Formula; Space group; Method; Result
monoclinic Na3IrCl6; P2_1/c; r2SCAN; "Ir 5d orbital occupancy per atom 7.4; occupied Ir 5d band center relative to the valence band maximum -2.19 eV; Cl 3p orbital occupancy per atom 5.5; occupied Cl 3p band center relative to the valence band maximum -3.08 eV"
Y3IrAl3SnSi; P-6; r2SCAN; "Sn 5s orbital occupancy per atom 1.2; occupied Sn 5s band centre relative to E_F -8.26 eV; Sn 5p orbital occupancy per atom 3.0; occupied Sn 5p band centre relative to E_F -2.92 eV; Si 3p orbital occupancy per atom 3.1; occupied Si 3p band centre relative to E_F -3.03 eV"
orthorhombic CuScSnS3; Cmc2_1; r2SCAN; "S 3p orbital occupancy per atom 4.8; occupied S 3p band center relative to the valence band maximum -3.50 eV"
Zr2Fe3Ge; P63/mmc; r2SCAN; "Ge 4p orbital occupancy per atom 3.3; occupied Ge 4p band centre relative to E_F -3.67 eV"
hexagonal MoAs; P-6m2; r2SCAN; "Mo 4d orbital occupancy per atom 5.5; occupied Mo 4d band centre relative to E_F -2.99 eV; As 4s orbital occupancy per atom 1.5; occupied As 4s band centre relative to E_F -12.35 eV; As 4p orbital occupancy per atom 3.4; occupied As 4p band centre relative to E_F -4.68 eV"
triclinic MgIn2S4; P-1; r2SCAN+rVV10; "In 5s orbital occupancy per atom 0.9; occupied In 5s band center relative to the valence band maximum -5.97 eV; In 5p orbital occupancy per atom 1.5; S 3p orbital occupancy per atom 4.8; occupied S 3p band center relative to the valence band maximum -1.86 eV"
monoclinic Tl5Br2F3; C2/m; r2SCAN+rVV10; "Tl 6s orbital occupancy per atom 1.8; occupied Tl 6s band center relative to the valence band maximum -3.34 eV; Tl 6p orbital occupancy per atom 0.7; occupied Tl 6p band center relative to the valence band maximum -3.09 eV; Br 4p orbital occupancy per atom 5.4; occupied Br 4p band center relative to the valence band maximum -1.46 eV"
triclinic KTl2MnCl6; P-1; r2SCAN+U+rVV10; "K 3p orbital occupancy per atom 6.0; occupied K 3p band center relative to the valence band maximum -11.87 eV; Tl 6s orbital occupancy per atom 1.9; occupied Tl 6s band center relative to the valence band maximum -2.96 eV; Tl 6p orbital occupancy per atom 0.7; Mn 3d orbital occupancy per atom 5.0"
Tl5BrCl4; R-3m; r2SCAN+rVV10; "Tl 6s orbital occupancy per atom 1.9; occupied Tl 6s band center relative to the valence band maximum -3.72 eV; Tl 6p orbital occupancy per atom 0.8; Br 4p orbital occupancy per atom 5.4; occupied Br 4p band center relative to the valence band maximum -1.93 eV; Cl 3p orbital occupancy per atom 5.4"
monoclinic MgFe3O(PO4)3; P2_1/m; r2SCAN+U; "Fe 3d orbital occupancy per atom 5.6; occupied Fe 3d band center relative to the valence band maximum -5.72 eV; P 3p orbital occupancy per atom 1.0; occupied P 3p band center relative to the valence band maximum -5.38 eV; O 2p orbital occupancy per atom 5.1; occupied O 2p band center relative to the valence band maximum -3.15 eV"
cubic NH3; P2_13; r2SCAN+rVV10; "N 2p orbital occupancy per atom 4.4; occupied N 2p band center relative to the valence band maximum -3.43 eV; H 1s orbital occupancy per atom 0.5; occupied H 1s band center relative to the valence band maximum -5.35 eV"
Ca4Y3ScTe8; R-3m; r2SCAN+rVV10; "Y 4d orbital occupancy per atom 2.2; Sc 3d orbital occupancy per atom 1.9; occupied Sc 3d band centre relative to E_F -2.49 eV; Te 5s orbital occupancy per atom 1.7; occupied Te 5s band centre relative to E_F -12.64 eV; Te 5p orbital occupancy per atom 4.9"
monoclinic Bi3ScCr2O12; C2/c; r2SCAN; "Cr 3d orbital occupancy per atom 3.9; occupied Cr 3d band center relative to the valence band maximum -4.16 eV; O 2p orbital occupancy per atom 4.8; occupied O 2p band center relative to the valence band maximum -2.54 eV"
C14H12ClNO2; P-1; r2SCAN+rVV10; "N 2p orbital occupancy per atom 3.7; occupied N 2p band center relative to the valence band maximum -6.00 eV; Cl 3p orbital occupancy per atom 5.1; occupied Cl 3p band center relative to the valence band maximum -3.32 eV"
PbAs2O4; P21/c; r2SCAN; "Pb 6s orbital occupancy per atom 1.8; occupied Pb 6s band center relative to the valence band maximum -5.68 eV; Pb 6p orbital occupancy per atom 1.0; occupied Pb 6p band center relative to the valence band maximum -3.05 eV; As 4s orbital occupancy per atom 1.3; occupied As 4s band center relative to the valence band maximum -7.26 eV"
monoclinic C6H14N4O8S2; Cc; r2SCAN+rVV10; "N 2p orbital occupancy per atom 4.0; occupied N 2p band center relative to the valence band maximum -7.57 eV; S 3p orbital occupancy per atom 1.3; occupied S 3p band center relative to the valence band maximum -6.96 eV"